Within r2SCAN+rVV10, a 3-atom platinum cluster on oxygen-covered W(110) (1/2 monolayer, three-fold hollows, 2×1) (lowest-energy structure found, unreacted with the surface) (remark: this method missed its lab check; rests on an intact structure that is metastable against reacting with the surface) is found to have a −E_form per atom of the adsorbed cluster, relative to isolated adatoms (positive = stable) of 0.18 eV, an energy to remove one atom from the cluster as an isolated adatom of 0.41 eV, an E_f/atom, referenced to the bulk metal of 0.13 eV and a binding energy per atom relative to free atoms (positive = bound) of 5.98 eV.
Within r2SCAN+rVV10, a regular (non-defect) O atom near the interface of an amorphous Al₂O₃ overlayer on SnO(001) (3.8 Å into the amorphous Al2O3 from interface 1, total charge +1, reaction: O-H → H on another O, sought towards the channel's middle) (remark: one path at one site in one model; not checked against measurements) is found to have an Ea,fwd of 0.25 eV, a barrier height for the reverse reaction of 2.06 eV and a reaction energy ΔEr (EFS − EIS) of -1.82 eV.
A C atom (bonded to 3 H and C) of intact adsorbed EtSH on bare α-Al2O3(1-102) (coverage 0.82 per nm²) was studied in HSE06 ΔSCF on r2SCAN+rVV10 geometries (remark: its lab check passed, but had no case like this; at best metastable, as a reacted form is lower), where its C 1s core ionization energy (relative to the vacuum level of the surface with no adsorbate, calibrated using one experimental peak) equals 290.58 eV.
SiH₃CH₃* → SiH₂CH₃* + H*, Co/Si-terminated CoSi(100), 0.6 iPr-dad nm⁻² precoverage (1.56 nm² cell, iPr-dad: 1,4-diisopropyl-1,4-diazabutadiene) was studied in harmonic transition-state theory on RPBE//rev-vdW-DF2, where its log10 of the reverse rate constant in s⁻¹ at 300 °C, per site at unit coverages equals 8.5 and its log10 of the reactive sticking coefficient at 300 °C, neglecting site blocking by the layer equals -1.4.
Within rev-vdW-DF2//r2SCAN+rVV10, the reaction Hf* + 4 F* + 2 Hdmae(g) → Hf vacancy + HfF2(dmae)2(g) + 2 HF(g) (dmae = 2-dimethylaminoethoxide) at a top Hf atom (originally bonded to 6 F) on HfF4(100) (1.52 nm² cell) (remark: r2SCAN+rVV10 missed its lab check on which materials etch) is found to have an overall reaction energy per removed atom of 2.48 eV.
Within r2SCAN+rVV10, an O atom (in C3NiO3; bonded to C; O-C 1.14 Å) of the adsorbed product of the step Ni(CO)4 → Ni(CO)3* + CO* on uncovered (111) face of iridium (adsorbate coverage of 0.98 per nm²) (remark: the product may have lower forms) is found to have a perpendicular height above the outermost heavy atom of the adsorbate-free substrate of 4.5 angstrom.
An O vacancy with added S (charge +6; 2.3 Å into the amorphous InGaZnO4 from the interface; nearest its centre are S at 0.0 Å, O at 1.5 Å and O at 1.5 Å) in a stack of a-Al₂O₃/a-InGaZnO₄ stack was studied in PBEsol on HSE06 geometries (remark: atoms' shifts narrowly missed their lab check; one small model of the interface; includes a wider rearrangement of the stack; an unsure alignment; atoms move off their sites; the passivant doesn't stay bonded at the defect), where its defect-induced initial-state Ga 2p CLS of a single atom at 2.7 Å from the centre of the defect equals 1.16 eV, its defect-induced initial-state Ga 2p binding-energy shift for one atom 3.0 Å from the defect center (lower-valued of 2 site types at that distance) equals 1.28 eV, its defect-induced Ga 2p BE shift without final-state effects (one atom 3.0 Å from the defect center, higher signed value of the 2 site types there) equals 1.53 eV, its defect-induced initial-state Ga 2p CLS of a single atom at 3.2 Å from the centre of the defect equals 1.45 eV, its defect-induced initial-state O 1s CLS of a single atom at 3.2 Å from the centre of the defect equals 0.70 eV and its defect-induced initial-state O 1s CLS of a single atom at 3.5 Å from the centre of the defect equals 0.91 eV.
An H atom (neighbours Ga at 1.62 Å (which has 3 O), Zn at 1.76 Å (4 O); nearest O at 2.64 and 2.64 Å) at an O vacancy holding one H (charge +1; as H on metal; the missing O was bonded to 1 In, 2 Ga and 1 Zn; nearest metals Ga at 1.8 Å, Zn at 2.1 Å, Ga at 2.3 Å, In at 2.4 Å and Ga at 3.5 Å) in non-crystalline In–Ga–Zn oxide with [In]:[Ga]:[Zn] = 1:4:1 was studied in HSE06 on r2SCAN geometries (remark: such values missed their lab check, which had only other elements; a learned potential made the glass), where its ²H quadrupole coupling constant C_Q equals 0.077 MHz and its EFG asymmetry parameter η equals 0.28.
The band of the rock of CH3 bonded to Si (2 modes per cell) at the reacting site after the step SiH3CH3(g) → SiH3* + CH3* (at the two atoms of one dimer (bare Si and bare Ge)) on otherwise hydrogen-saturated 2×1 silicon (001) surface (A_cell = 2.4 nm²) was studied in r2SCAN+rVV10 (remark: not checked against measurements; the product may have lower forms), where its IR intensity per cell with the field normal to the surface equals 0.2 km/mol.
A surface Ru atom (bonded to 3 H and 9 Ru, and to N of the adsorbate; 0.1 Å above the adsorbate-free surface's top heavy atom) beside intact adsorbed MeNH2 on Ru(0001), with a full layer of H in fcc hollows (coverage 0.99 per nm²) was studied in RPBE ΔSCF on r2SCAN+rVV10 geometries (remark: its lab check passed, but had no case like this), where its BE(Ru 3d5/2) relative to the Fermi edge with single-line experimental calibration equals 279.97 eV and its ΔEB(Ru 3d5/2) relative to the substrate line equals -0.03 eV.
Within B3LYP-D4/C-PCM, Si–Si bond rupture in aqueous medium with OH⁻ as the etching species (silicon represented by the cluster Si(SiH₃)₂(OH)–SiH₃) (6 additional explicit H₂O, etchant at 1 mol L⁻¹, associative reaction path) (remark: this method missed its lab check) is found to have a free energy rise between the two structures that determine the ωB97M-V barrier (25 °C) of 58.6 kJ mol⁻¹.
Within HSE06, a zinc–calcium defect pair (Zn_Al–Ca_Al) in w-aluminium nitride (charge 0, spin 1, about C1 symmetry, nucleus: Al with 4 N at 1.86 to 1.90 Å, 1.9 Å from the atom with the most spin, the lower in isotropic coupling's size of 2 such) is found to have an e²qQ/h of ²⁷Al of 6.26 MHz, an EFG asymmetry parameter η of 0.57, a spin-up minus spin-down electron count in the atom's Voronoi cell of -0.004 electrons, an atomic s spin population ρs (PAW sphere) of -0.003 electrons, a site-projected net spin of p character (PAW sphere) of -0.006 electrons and an integrated d spin density inside the atomic PAW sphere of 0.003 electrons.
Within r2SCAN, an O atom (bonded to 2 Ga and 1 Zn; 1.66 Å from the defect) at an O vacancy with two H 3.4 and 5.8 Å away (charge +2; as one H on metal and a hydroxyl; the missing O was bonded to 2 Ga and 1 Zn; the metals nearest to the vacant site are Ga at 1.7 Å, Ga at 2.0 Å, Zn at 2.2 Å, Ga at 3.3 Å and Zn at 3.4 Å) in amorphous Ga-Zn oxide (Ga:Zn = 2:1) (remark: such values missed their lab check; a learned potential made the glass; includes a lasting rearrangement of the glass) is found to have a C_Q(¹⁷O) of 5.75 MHz and an EFG asymmetry parameter η of 0.27.
A tin–germanium defect pair (Sn_Si–Ge_Si) in α-quartz silicon(IV) oxide (charge -1, spin 1/2, about C1 symmetry, nucleus: Ge with 4 O at 1.71 to 1.75 Å, part of the defect, 3.0 Å from the atom with the most spin) was studied in PBEsol on HSE06 geometries (remark: a lower, rearranged state exists; the isotropic part lacks core polarization), where its a_iso(⁷³Ge) equals -5.58 MHz and its uniaxial part (A∥ − A_iso)/2 of the Ge-73 hyperfine tensor equals 0.14 MHz.
Within PBEsol, structurally amorphous Co₆₅W₃₅ (quenched melt, initial moments set parallel) (remark: not fully relaxed; a learned potential made the glass) is found to have a gravimetric density of 14.2 g cm⁻³.
initially bare m-WO₃(001) after substitution of 1.8 O/nm² by 2 Br per O removed (A = 1.08 nm² per surface cell) was studied in r2SCAN+rVV10 (remark: from a provisional projection), where its mean ICOHP of the intact W–O back bonds before modification, for surface W bonded to 1 Br of the added atoms equals -6.62 eV and its back-bond strength as mean ICOHP after modification, intact W–O bonds of surface W bonded to 1 added Br equals -6.81 eV.
An ordered monolayer of the carboxylic acid C12H25NO2 (R-COOH → RCOO* + ½ H2, R = 11-aminoundecyl) on clean Au(111) single-crystal surface (4.58 molecules/nm², 1 per cell) was studied in BEEF-vdW on rev-vdW-DF2 geometries (remark: this kind of calculation missed its lab check; such changes were mostly too negative; without the herringbone reconstruction), where its overlayer-induced change in work function ΔW equals -0.59 eV.
Within optB88-vdW//rev-vdW-DF2, the reaction AlH3(N(CH3)3)* → AlH3* + N(CH3)3* on Mo(110) precovered with 2.3 (Cp) per nm² (lateral cell area: 1.75 nm²) (remark: the same calculation in rev-vdW-DF2 missed its lab check on clean surfaces' barriers) is found to have an ETS − E(gas-phase reactant) of -2.29 eV.
A Ga atom (bonded to 4 O; 3.81 Å from the defect) at an O vacancy holding one H (charge -1; as H on metal; the missing O was bonded to 1 In, 1 Ga and 2 Zn; nearest metals In at 1.7 Å, Zn at 2.1 Å, Zn at 2.2 Å, Ga at 2.6 Å and Ga at 3.5 Å) in non-crystalline In–Ga–Zn oxide with [In]:[Ga]:[Zn] = 1:1:2 was studied in LAK on r2SCAN geometries (remark: such values missed their lab check; a learned potential made the glass; metals trap two of the electrons, and in HSE06 such forms are almost never as stable as charge +1), where its ⁷¹Ga C_Q equals 8.8 MHz.
Within B2GP-PLYP-D3(BJ)//ωB97X-D3(BJ), the gas-phase ion-pair formation e⁻ + W(CO)5(PMe3) → W(CO)5⁻ + PMe3⁺ + e⁻ (remark: not checked against measurements) is found to have a thermochemical threshold at 0 K of 8.08 eV.
a single Pd adatom on bare InP(110) was studied in PBEsol (remark: the same calculation in r2SCAN+rVV10 missed its lab check on barriers; the adatom is metastable, as it's lower once it enters or rearranges the surface; it may sink or react before it hops; it lies within the top layers, so is no ordinary adatom), where its lowest hopping diffusion barrier equals 0.246 eV and its adatom migration barrier for hopping in the second most favourable direction equals 1.156 eV.
The reaction Al(hfac)2* + F* + Hhfac(g) → Al(hfac)3* + HF(g) at a top Al atom (originally bonded to 6 F) on α-AlF₃(01-12) at its sixfold-coordinated site (A = 1.92 nm² per surface cell) was studied in rev-vdW-DF2//r2SCAN+rVV10 (remark: not checked against measurements; a state may be metastable), where its energy change on ligand uptake equals 1.40 eV.
Within LAK on r2SCAN geometries, the O atom (of those within 4 Å) whose 1s level changes most at an O vacancy holding one H (charge +1) in amorphous ternary oxide containing gallium and zinc in a mole ratio of 1 to 5 (remark: such values missed their lab check; a learned potential made the glass; some sites include a lasting rearrangement of the glass) is found to have a size of the quadrupole coupling C_Q of ¹⁷O, mean over the 4 sites where it's bonded to 3 Zn of 4.11 MHz and a size of the quadrupole coupling C_Q of ¹⁷O, mean over the 3 sites where it's bonded to 4 Zn of 2.58 MHz.
PtF on Pt(111) was studied in optB88-vdW//rev-vdW-DF2 (remark: the same calculation in rev-vdW-DF2 missed its lab check), where its formation energy w.r.t. Pt(s) + HF(g) + H₂(g) equals 0.93 eV.